DFT results

compound & space group & case & theory & remark & result \\
\hline
MgPdCuGa & F-43m & - & HSE & - & density of states N(E) averaged over approximately E$_F$ ± 0.2 eV 0.243 states/eV per atom; average Fermi velocity 13.47 10⁵ m/s \\
IrPTe & P2$_1$3 & with the lattice vectors of IrAsTe & r²SCAN & - & avg. NN distance r$_{NN}$ 2.506 Å; average nearest-neighbor distance at the 4-coordinate P site 2.500 Å \\
PtNO$_2$F$_6$ & Cmmm & under 3 GPa pressure & r2SCAN+D3(BJ) & doubtful: two programs disagree under rVV10 & a-axis lattice constant 6.305 Å; volume strain ε$_V$ -9.031 % \\
Hf$_2$CrMn$_3$ & R-3m & - & GGA-PBEsol & - & bulk elastic modulus 199 GPa \\
AuSnBi & P3m1 & - & GGA-PBEsol & - & atomic volume 26.0 A^3/atom \\
ZnInF$_6$ & R-3 & +5.4% [0001]/[1-100] shear strain & HSE & - & theoretical energy gap 0.00 eV \\
In$_5$GaSb$_6$ & P31m & - & r2SCANh & - & theoretical energy gap 0.37 eV \\
Ba$_4$AlGa$_3$O$_{10}$ & Fmm2 & - & HSE & - & theoretical minimum direct band gap 2.475 eV \\
In$_2$AlP$_2$N & P3m1 & - & WC & doubtful: it includes the strain energy of another functional's geometry & formation energy from the elements -0.08 eV per atom \\
Nb3MoRu2 & Cmmm & - & r2SCAN+SOC & - & atomic volume 16.0 A^3/atom \\
1T-PtS2 & P-3m1 & +3% biaxial strain in the (10-10) plane & LDA & - & softest optical mode frequency at q = 0 (negative if unstable) 286.1 cm^-1 \\
ZrTiHfN$_3$ & Imm2 & - & GGA-PBEsol & - & atomic volume 10.9 A^3/atom \\
InGaSe3 & Cc & - & TPSS & doubtful: it includes the strain energy of another functional's geometry & formation energy from the elements -0.56 eV per atom \\
Ba$_3$SrCa$_2$S$_6$ & Cm & - & r²SCAN & - & D$_{calc}$ 3.722 g cm⁻³; avg. NN distance r$_{NN}$ 3.002 Å; a-axis lattice constant 22.57 Å; b lattice parameter 4.319 Å; c lattice constant 7.493 Å; ∠(a, c) of the conventional cell 109.4 deg \\
AuCu2VSe4 & P-42m & - & GGA-PBEsol & - & effective mass of electrons 1.36 mₑ \\
Au$_2$AgIn$_2$Sn & P-4m2 & - & r²SCAN & - & density of states N(E) averaged over approximately E$_F$ ± 0.2 eV 0.334 states/eV per atom; directionally averaged bare plasma frequency 6.420 eV; intraband plasma energy for polarisation parallel to the basal plane 6.808 eV; c-axis Drude plasma frequency 5.564 eV; direction-averaged resistivity scaling figure of merit (ρ$_{0λ}$) 13.02 10⁻¹⁶ Ω m²; (ρλ)_ab 11.76 10⁻¹⁶ Ω m² \\
NiCo2Sn2 & P-6m2 & - & HSE & not the ground state; doubtful: the run may have ended in a false, metastable or unconverged electronic or spin state; without LO-TO splitting & highest optical phonon frequency at Γ 244 cm^-1 \\
TaRuN$_2$ & Pmm2 & - & GGA-PBEsol & - & density of states N(E) averaged over approximately E$_F$ ± 0.2 eV 0.409 states/eV per atom; average Fermi velocity 4.033 10⁵ m/s; directionally averaged bare plasma frequency 4.446 eV; direction-averaged resistivity scaling figure of merit (ρ$_{0λ}$) 11.91 10⁻¹⁶ Ω m² \\
ZrMoN & P4/nmm & under uniaxial strain of +1% in the [110] direction, other dimensions fixed & LDA & - & theoretical energy gap 0.00 eV \\
Ti$_2$ZrVGe$_2$ & P-4m2 & - & HSE12s+SOC & - & atomic volume 16.7 A^3/atom \\
CuHg$_2$GaS$_4$ & I-4 & - & r²SCAN & - & D$_{calc}$ 6.257 g cm⁻³; avg. NN distance r$_{NN}$ 2.363 Å; a-axis lattice constant 5.663 Å; c lattice constant 10.97 Å; avg. distance from S to its 4 NNs 2.434 Å \\
Ca$_2$Pt$_3$Sb & R-3m & - & HSE & doubtful: it includes the strain energy of another functional's geometry & formation energy from the elements -1.00 eV per atom \\
CrNi$_2$ & P6$_3$/mmc & - & r²SCAN & doubtful & spin polarisation in the vicinity of the Fermi level -7.44 %; maximum atom-resolved spin moment 0.513 Bohr magnetons \\
SrTiP2O8 & P-3, trigonal & - & BLYP & doubtful & effective mass of electrons 1.90 mₑ \\
In$_3$GaP$_2$Sb$_2$ & Pmm2 & - & PET-MAD-S 1.6 (machine-learned potential) & - & G$_{Hill}$ 26.75 GPa; Hill-averaged Young's modulus 68.87 GPa; Voigt-Reuss-Hill Poisson ratio ν$_{VRH}$ 0.287; Vickers hardness (empirical model) 4.039 GPa; longitudinal sound velocity v$_l$ (polycrystalline) 4.142 km/s; polycrystalline transverse sound velocity 2.263 km/s \\
ZrSn$_3$Se$_8$ & R-3m & - & rVV10 & - & stiffness matrix element C33 37.77 GPa; stiffness matrix element C44 6.19 GPa; highest phonon frequency at q = 0 for the cell used in the calculation 221.0 cm^-1; ΔE$_{mix}$ vs. R-3m SnSe$_2$ and R-3m ZrSe$_2$ 40.59 meV atom⁻¹; Voigt-Reuss-Hill Poisson ratio ν$_{VRH}$ 0.330 \\
FrCsAgScCl6 & F-43m & - & HSE & - & theoretical minimum direct band gap 4.997 eV \\
SrCaAuSb & F-43m & - & GGA-PBEsol & - & effective mass of electrons 0.13 mₑ \\
NbPt2 & Cmcm & - & HSE & without LO-TO splitting & highest optical phonon frequency at Γ 210 cm^-1 \\
magnesium hafnate & Cmcm & - & r²SCAN & - & softest optical mode frequency at q = 0 (negative if unstable) -68.51 cm^-1 \\
Hf2ScN & P63/mmc & +2.4% uniaxial strain along [11-20] & WC & - & density of states N(E) averaged over approximately E$_F$ ± 0.2 eV 1.022 states/eV per atom \\
K$_2$Ag$_2$ThS$_4$ & C2/m & under uniaxial strain of +1.6% in the [100] direction, other dimensions fixed & B3PW91 & - & theoretical energy gap 2.84 eV \\